{"compound": "Ge₂SbAs₃", "space_group": "Pbam", "method": "r²SCAN", "crystal density [g/cc]": 5.13, "decomposition energy ΔEd (compound minus competing phases) [meV atom⁻¹]": -2, "cohesion energy [eV atom⁻¹]": 3.21}
{"compound": "wurtzite MgS", "space_group": "P63mc", "experiment": "MgS (Fm-3m): cohesive energy = 739 kJ/mol (heats of formation); MgS (cubic, Fm-3m): density = 2.68 g/cm³ (298 K)", "method": "r²SCAN", "crystal density [g/cc]": 2.06, "decomposition energy ΔEd (compound minus competing phases) [meV atom⁻¹]": 23, "cohesion energy [eV atom⁻¹]": 3.99}
{"compound": "strontium iridium oxide (Sr₂IrO₄)", "space_group": "Cmce", "method": "r²SCAN", "crystal density [g/cc]": 7.37, "decomposition energy ΔEd (compound minus competing phases) [meV atom⁻¹]": 6, "cohesion energy [eV atom⁻¹]": 5.35}
{"compound": "LiGa3As2Se2", "space_group": "P-4m2", "method": "r²SCAN+rVV10", "crystal density [g/cc]": 4.79, "decomposition energy ΔEd (compound minus competing phases) [meV atom⁻¹]": 13, "cohesion energy [eV atom⁻¹]": 3.51}
{"compound": "GeBr₄", "space_group": "P4̄3m", "method": "r²SCAN+rVV10", "crystal density [g/cc]": 3.77, "decomposition energy ΔEd (compound minus competing phases) [meV atom⁻¹]": 30, "cohesion energy [eV atom⁻¹]": 2.64}
{"compound": "NaCuO", "space_group": "I4/mmm", "method": "r²SCAN+U", "crystal density [g/cc]": 3.80, "decomposition energy ΔEd (compound minus competing phases) [meV atom⁻¹]": -57}
{"compound": "platinum vanadium oxide (PtVO₄)", "space_group": "P4̄2₁m", "method": "r²SCAN+U", "crystal density [g/cc]": 8.29, "decomposition energy ΔEd (compound minus competing phases) [meV atom⁻¹]": -7}
{"compound": "Zr2NbBeB5", "space_group": "P3m1", "method": "r²SCAN", "crystal density [g/cc]": 6.10, "decomposition energy ΔEd (compound minus competing phases) [meV atom⁻¹]": 42, "cohesion energy [eV atom⁻¹]": 6.74, "density of states at the Fermi level [per eV per atom]": 0.09}
{"compound": "rhenium aluminum germanide (Re₄Al₇Ge)", "space_group": "P4mm", "method": "r²SCAN", "crystal density [g/cc]": 9.72, "decomposition energy ΔEd (compound minus competing phases) [meV atom⁻¹]": 63, "cohesion energy [eV atom⁻¹]": 5.21, "density of states at the Fermi level [per eV per atom]": 0.51}
{"compound": "V2O5", "space_group": "Cmm2", "experiment": "V2O5 (orthorhombic, Pmmn): density = 3.36 g/cm³", "method": "r²SCAN+U+rVV10", "crystal density [g/cc]": 3.55, "decomposition energy ΔEd (compound minus competing phases) [meV atom⁻¹]": 37}
{"compound": "Ni₄GeSi₃", "space_group": "Pm", "method": "r²SCAN", "crystal density [g/cc]": 6.64, "decomposition energy ΔEd (compound minus competing phases) [meV atom⁻¹]": 23, "cohesion energy [eV atom⁻¹]": 4.97, "density of states at the Fermi level [per eV per atom]": 0.26}
{"compound": "Rb₂KBa₂W₂O₈(AsO₄)", "space_group": "P1̄", "method": "r²SCAN", "crystal density [g/cc]": 4.49, "decomposition energy ΔEd (compound minus competing phases) [meV atom⁻¹]": 41, "cohesion energy [eV atom⁻¹]": 5.42}
{"compound": "Cu6Be7", "space_group": "R-3m", "method": "r²SCAN", "crystal density [g/cc]": 6.06, "cohesion energy [eV atom⁻¹]": 3.96, "density of states at the Fermi level [per eV per atom]": 0.18}
{"compound": "Y4NiAu3", "space_group": "Pmm2", "method": "r²SCAN", "crystal density [g/cc]": 9.09, "decomposition energy ΔEd (compound minus competing phases) [meV atom⁻¹]": 12, "cohesion energy [eV atom⁻¹]": 4.71, "density of states at the Fermi level [per eV per atom]": 0.63}
{"compound": "tantalum carbide (TaC)", "space_group": "P6₃/mmc", "experiment": "TaC (NaCl type, Fm-3m): cohesive energy = 8.49 eV per atom; TaC (rock salt, Fm-3m): density = 14800 kg/m³, or 14.8 g/cm³", "method": "r²SCAN", "crystal density [g/cc]": 14.44, "decomposition energy ΔEd (compound minus competing phases) [meV atom⁻¹]": 18, "cohesion energy [eV atom⁻¹]": 8.45, "density of states at the Fermi level [per eV per atom]": 0.33}
{"compound": "2H-NaTaS₂", "method": "r²SCAN", "crystal density [g/cc]": 6.30, "decomposition energy ΔEd (compound minus competing phases) [meV atom⁻¹]": -35, "cohesion energy [eV atom⁻¹]": 5.11}